Computed values

Calculations on aqueous [WO2(C2H2O3)(OH)2]²⁻ (distorted octahedral, singlet, ligand bound by 1 alcohol O and 1 carboxyl O; ligand, in any protonation state: glycolate) with ωB97M-V/SMD//B3LYP-D4 with no outer waters yield a net atomic charge of tungsten from intrinsic atomic orbitals of 2.04 e, an intrinsic atomic orbital charge on the glycolate ligand of -1.37 e, a mean IAO charge of the hydroxo ligands of -0.52 e, an IAO charge q(O_oxo), mean per ligand of -0.81 e and a max q_IAO(H) of 0.388 e.